Simulation summary

Task: estimate the PET-OMAD-S (machine-learned potential) result for hexagonal TiSSe (space group #186) (remark: doubtful: it includes the strain energy of another functional's geometry).
Answer: E − E(P-6m2 order, 0% unlike pairs) -8.862 meV/atom